First-principles data

Q: What does DFT-r2SCAN give for trigonal Cd6S2SeTe3 in #156 (-1% uniaxial strain along [0001])?
A: The strain energy is 0.642 meV/atom and the axial stress under uniaxial loading (tensile positive) is -0.575 GPa.

Q: What does PET-OMAD-S (machine-learned potential) give for RbMgCuTe2 in I-4m2 (+2% uniaxial strain along [110])?
A: The strain energy is 0.999 meV/atom and the axial stress under uniaxial loading (tensile positive) is 0.532 GPa.

Task: estimate the DFT (LDA) result for tetragonal NaNbO3 in #99 (+5.4% shear strain between [001] and [110]).
Answer: strain energy 5.745 meV/atom and stress in shear 3.102 GPa

Task: estimate the DFT-PBEsol result for KNaZn3O4 in Cm (+2.25% biaxial strain in the (001) plane, other dimensions held).
Answer: strain energy 6.989 meV/atom and mean in-plane normal stress in the tension-positive convention 3.799 GPa

Q: What does PET-OMat-S (machine-learned potential) give for trigonal SrMgAg2In2 in #164 (+0.5% biaxial strain in the (0001) plane)?
A: The strain energy is 0.468 meV/atom and the mean in-plane normal stress in the tension-positive convention is 0.579 GPa.

Q: What does DFT-r2SCAN give for trigonal Zr2PdMn3Al2 in #156 (+1.6% biaxial strain in the (10-10) plane) (remark: doubtful)?
A: The strain energy is 5.266 meV/atom and the mean in-plane normal stress in the tension-positive convention is 3.028 GPa.

Task: estimate the DFT-r2SCAN result for La2AgAs2O in C2/m (+0.8% uniaxial strain along [001]).
Answer: strain energy 0.133 meV/atom and axial stress under uniaxial loading (tensile positive) 0.292 GPa

Task: estimate the MACE-MPA-0 (machine-learned potential) result for orthorhombic In2GaAlSb4 in #38 (-0.5% biaxial strain in the (001) plane).
Answer: strain energy 0.280 meV/atom and mean in-plane normal stress in the tension-positive convention -0.274 GPa

Task: estimate the PBEsol+D3(BJ) result for alpha-Sb2Te3 (+3.38% shear strain between [1-100] and [0001]).
Answer: strain energy 5.443 meV/atom and stress in shear 1.622 GPa

Task: estimate the PET-OMat-S (machine-learned potential) result for InGeP in P3m1 (+1.5% biaxial strain in the (0001) plane).
Answer: strain energy 4.425 meV/atom and mean in-plane normal stress in the tension-positive convention 1.792 GPa

Task: estimate the PET-OMAD-S (machine-learned potential) result for epsilon-TaN in #189 (+2.4% shear strain between [1-100] and [11-20]).
Answer: strain energy 3.032 meV/atom and stress in shear 3.488 GPa

Q: What does N12 give for Hg4SSe2Te in R3m (+0.75% biaxial strain in the (10-10) plane)?
A: The strain energy is 0.521 meV/atom and the mean in-plane normal stress in the tension-positive convention is 0.449 GPa.

Q: What does vdW-DF-C09 give for 2H-WTe2 in #194 (+1.5% uniaxial strain along [11-20], other dimensions held)?
A: The strain energy is 2.893 meV/atom and the axial stress under uniaxial loading (tensile positive) is 2.163 GPa.

Q: What does PET-OMat-S (machine-learned potential) give for scheelite-type YVO4 (+2.4% biaxial strain in the (100) plane)?
A: The strain energy is 8.283 meV/atom and the mean in-plane normal stress in the tension-positive convention is 4.349 GPa.

Task: estimate the SevenNet-l3i5 (machine-learned potential) result for orthorhombic La3NbO7 in #63 (+1.2% shear strain between [001] and [100]).
Answer: strain energy 0.531 meV/atom and stress in shear 0.930 GPa

Task: estimate the DFT-r2SCAN result for tetragonal AgAuZnSiS4 in #82 (+1% biaxial strain in the (001) plane).
Answer: strain energy 0.875 meV/atom and mean in-plane normal stress in the tension-positive convention 0.694 GPa

Q: What does MACE-MPA-0 (machine-learned potential) give for monoclinic Co2SiGe in #8 (-1.6% uniaxial strain along [001])?
A: The strain energy is 2.603 meV/atom and the axial stress under uniaxial loading (tensile positive) is -4.243 GPa.

Task: estimate the Stillinger-Weber (force field) result for monoclinic Zn5SeTe4 in #8 (+3% uniaxial strain along [001]).
Answer: strain energy 5.744 meV/atom and axial stress under uniaxial loading (tensile positive) 2.287 GPa

Task: estimate the DFT-r2SCAN result for Sn2Ge5Te7 in R-3m (-2% uniaxial strain along [0001]).
Answer: strain energy 2.440 meV/atom and axial stress under uniaxial loading (tensile positive) -1.343 GPa

Q: What does DFT (LDA) give for a sheet of AgF (-1% biaxial strain in its plane)?
A: The strain energy is 1.086 meV/atom and the avg. in-plane σ_2D (tension > 0) is -0.440 N/m.

Q: What does rev-vdW-DF2 give for triclinic Sb2S7 in #2 (-3% biaxial strain in the (001) plane, other dimensions held)?
A: The strain energy is 7.839 meV/atom and the mean in-plane normal stress in the tension-positive convention is -1.639 GPa.

Q: What does PET-OMat-S (machine-learned potential) give for orthorhombic NiAgCu12Ge2 in #44 (-1.2% biaxial strain in the (001) plane)?
A: The strain energy is 1.960 meV/atom and the mean in-plane normal stress in the tension-positive convention is -2.062 GPa.

Task: estimate the PET-MAD-S 1.6 (machine-learned potential) result for trigonal CoPtPd2Si5 in #156 (-1.5% uniaxial strain along [0001]).
Answer: strain energy 1.436 meV/atom and axial stress under uniaxial loading (tensile positive) -1.633 GPa

Task: estimate the DFT-r2SCAN result for trigonal SrCd2As2 in #164 (+1.6% uniaxial strain along [0001], other dimensions held).
Answer: strain energy 1.425 meV/atom and axial stress under uniaxial loading (tensile positive) 1.347 GPa

Task: estimate the EAM (force field) result for tetragonal Fe5Pt4Ni in #123 (-0.75% uniaxial strain along [001]).
Answer: strain energy 0.084 meV/atom and axial stress under uniaxial loading (tensile positive) -0.261 GPa

Q: What does PET-OMAD-S (machine-learned potential) give for orthorhombic La4PtSe3 in #65 (+1% uniaxial strain along [010], other dimensions held)?
A: The strain energy is 0.899 meV/atom and the axial stress under uniaxial loading (tensile positive) is 1.036 GPa.

Q: What does EAM (force field) give for rhombohedral PtAg in #166 (+1% biaxial strain in the (0001) plane)?
A: The strain energy is 2.800 meV/atom and the mean in-plane normal stress in the tension-positive convention is 2.768 GPa.

Task: estimate the DFT-PBEsol result for BaAl2O4 in P6322 (+2.4% biaxial strain in the (0001) plane).
Answer: strain energy 9.260 meV/atom and mean in-plane normal stress in the tension-positive convention 4.114 GPa

Task: estimate the EAM (force field) result for tetragonal Co3NiCu2 in #99 (+1% biaxial strain in the (001) plane, other dimensions held).
Answer: strain energy 2.236 meV/atom and mean in-plane normal stress in the tension-positive convention 3.090 GPa

Q: What does DFT-r2SCAN give for rhombohedral Ga2Al2B3As7 in #160 (+3% biaxial strain in the (0001) plane, other dimensions held)?
A: The strain energy is 21.08 meV/atom and the mean in-plane normal stress in the tension-positive convention is 5.598 GPa.

Task: estimate the MACE-MPA-0 (machine-learned potential) result for tetragonal U4Te3O4 in #139 (+3% uniaxial strain along [001]).
Answer: strain energy 3.683 meV/atom and axial stress under uniaxial loading (tensile positive) 1.858 GPa

Q: What does PET-OMat-S (machine-learned potential) give for Cu3Au-type Ni3Sn (-1.2% uniaxial strain along [001])?
A: The strain energy is 0.828 meV/atom and the axial stress under uniaxial loading (tensile positive) is -1.703 GPa.